First-principles data

formula  symmetry  theory  energy of formation [eV/atom]
FeNiSi  Pnma  GGA-PBEsol  -0.4